DFT results

When Ba2La2Si4O13 (P-1, no. 2) is calculated with r²SCAN, the r2SCAN-calculated gap in the absence of spin-orbit effects is 5.66 eV.
We ran r2SCAN+rVV10 on C16H32N4O8S2 (P-1) and found that its hole effective mass mh* at 5° from [010] is 19 m_0.
When C10H14Cl2CoN2O2 (P-1, no. 2) is calculated with r2SCAN+rVV10, the average Bader volume of N is 12.5 Å³, the average Bader volume of H is 4.8 Å³, the average Bader volume of Co is 9.8 Å³, the average Bader volume of C is 10.1 Å³, the average Bader volume of O is 16.6 Å³ and the average Bader volume of Cl is 31.0 Å³.
When C15H16N2O4 (P-1, no. 2) is calculated with r2SCAN+rVV10, the 2p-projected electron count per N site in the occupied bands is 3.8 and the band center ε_2p − E_VBM of occupied N states is -5.05 eV.
We ran r²SCAN on YMo2Ga2 (I4/mmm, no. 139) and found that its Vzz(Y) is -1.67 ×10²¹ V/m², its asymmetry parameter of the electric field gradient at Y is 0.00, its Vzz(Mo) is -0.74 ×10²¹ V/m², its asymmetry parameter of the electric field gradient at Mo is 0.00, its magnitude of the Mo quadrupole coupling constant is 0.392 MHz and its highest pure quadrupole resonance frequency of molybdenum is 0.118 MHz.
When La2Pd2In3 (C2/m, no. 12) is calculated with r²SCAN, the single-crystal elastic constant C11 is 103 GPa, the single-crystal elastic constant C12 is 65.2 GPa, the single-crystal elastic constant C13 is 59.4 GPa, the single-crystal elastic constant C22 is 113 GPa, the single-crystal elastic constant C23 is 68.5 GPa and the single-crystal elastic constant C33 is 89.9 GPa.
We ran r2SCAN+rVV10 on MgHfCl6 (P-31c, no. 163) and found that its electron DOS effective mass is 11 m_0, its conduction-band effective DOS at 300 K is 9.2e+20 cm^-3, its energy separation to the next conduction band is 0.00 eV, its mh* is 2.2 m_0, its DOS effective mass m*_DOS (holes) is 4.7 m_0 and its NV (300 K) is 2.5e+20 cm^-3.
We ran r²SCAN on Cu6Zn2Ge (P-1) and found that its interband imaginary permittivity ε″ at 3 eV is 9.5 and its interband imaginary permittivity ε″ at 5 eV is 6.9.
We ran HSE on NaNdO2 (I41/amd) (remark: 4f levels left out) and found that its computed E_gap is 4.93 eV.
We ran r²SCAN on La3Co3In (Cmcm) and found that its N(EF) is 0.73 per eV per atom.
When ordered Cs0.5K0.25Na0.25H (P2/m, no. 10) is calculated with r²SCAN, the E(VB) − E(VB−1) is 0.08 eV.
We ran r²SCAN on LaYZn2In2 (P-3m1) and found that its N(EF) is 0.56 per eV per atom.
We ran r²SCAN on CeRu2P2 (I4/mmm, no. 139) and found that its color coordinate L* is 77, its CIELAB a* (+ red, − green) is -2, its color parameter b* is 4 and its chroma C* is 5.
We ran r2SCAN+rVV10 on Tl2GeAs2S6 (P-3, no. 147) and found that its magnitude of the S quadrupole coupling constant is 25.3 MHz and its highest pure quadrupole resonance frequency of sulfur is 14.2 MHz.
We ran r²SCAN on MnNi4Zn5 (P4/mmm, no. 123) and found that its manganese 3d density of states at the Fermi energy per eV per manganese atom is 0.81, its nickel 3d density of states at the Fermi energy per eV per nickel atom is 0.38 and its zinc 3d density of states at the Fermi energy per eV per zinc atom is 0.011.
When CaCuAu3 (I4mm, no. 107) is calculated with r²SCAN, the magnitude of the Cu quadrupole coupling constant is 26.6 MHz and the highest pure quadrupole resonance frequency of copper is 13.3 MHz.